crystal	case	theory	remark	result
an isolated pair of neutral Se and Hf atoms	lowest electronic state found, relative to the separate atoms	scalar-relativistic PBE0	not checked against measurements; lacks spin-orbit coupling, which matters here	interaction energy (1 Å apart) 191.5 eV; interaction energy (1.1 Å apart) 121.9 eV; interaction energy (1.2 Å apart) 78.37 eV; interaction energy (1.3 Å apart) 50.94 eV; interaction energy (1.4 Å apart) 32.48 eV; interaction energy (1.5 Å apart) 19.36 eV
an isolated pair of neutral O and Ar atoms	lowest electronic state found, relative to the separate atoms	scalar-relativistic Hartree-Fock	not checked against measurements	interaction energy (0.8 Å apart) 76.05 eV; interaction energy (0.9 Å apart) 43.65 eV; interaction energy (1 Å apart) 25.66 eV; interaction energy (1.1 Å apart) 15.72 eV; interaction energy (1.2 Å apart) 10.27 eV; interaction energy (1.3 Å apart) 7.325 eV
free pair of neutral indium and antimony atoms	state: lowest found, energy reference: free atoms	scalar-relativistic r2SCAN	not checked against measurements	interaction energy (1.4 Å apart) 48.62 eV; interaction energy (1.5 Å apart) 31.66 eV; interaction energy (1.6 Å apart) 20.54 eV; interaction energy (1.8 Å apart) 8.207 eV; interaction energy (2 Å apart) 2.676 eV; interaction energy (2.2 Å apart) 0.171 eV
free pair of neutral potassium and bismuth atoms	state: lowest found, energy reference: free atoms	scalar-relativistic CCSD(T)	not checked against measurements; lacks spin-orbit coupling, which matters here	interaction energy (1.8 Å apart) 11.30 eV; interaction energy (2 Å apart) 5.768 eV; interaction energy (2.2 Å apart) 3.028 eV; interaction energy (2.4 Å apart) 1.412 eV; interaction energy (2.6 Å apart) 0.355 eV; interaction energy (2.8 Å apart) -0.348 eV
free pair of neutral silicon and cadmium atoms	state: lowest found, energy reference: free atoms	scalar-relativistic CCSD(T)	not checked against measurements	interaction energy (0.5 Å apart) 1253.7 eV; interaction energy (0.6 Å apart) 723.4 eV; interaction energy (0.7 Å apart) 446.6 eV; interaction energy (0.8 Å apart) 282.0 eV; interaction energy (0.9 Å apart) 173.1 eV; interaction energy (1 Å apart) 107.5 eV
free pair of neutral zinc and arsenic atoms	state: lowest found, energy reference: free atoms	scalar-relativistic PBE0	not checked against measurements	interaction energy (1.2 Å apart) 40.43 eV; interaction energy (1.3 Å apart) 25.89 eV; interaction energy (1.4 Å apart) 16.58 eV; interaction energy (1.5 Å apart) 10.52 eV; interaction energy (1.6 Å apart) 6.535 eV; interaction energy (1.8 Å apart) 2.246 eV
free pair of neutral sulfur and technetium atoms	state: lowest found, energy reference: free atoms	scalar-relativistic ωB97M-V	not checked against measurements	interaction energy (0.6 Å apart) 728.4 eV; interaction energy (0.7 Å apart) 444.9 eV; interaction energy (0.8 Å apart) 277.9 eV; interaction energy (0.9 Å apart) 172.1 eV; interaction energy (1 Å apart) 105.2 eV; interaction energy (1.1 Å apart) 64.67 eV
an isolated pair of neutral Kr and Sr atoms	lowest electronic state found, relative to the separate atoms	scalar-relativistic CCSD(T)	not checked against measurements	interaction energy (1.5 Å apart) 36.81 eV; interaction energy (1.6 Å apart) 26.70 eV; interaction energy (1.8 Å apart) 14.11 eV; interaction energy (2 Å apart) 7.430 eV; interaction energy (2.2 Å apart) 3.910 eV; interaction energy (2.4 Å apart) 2.087 eV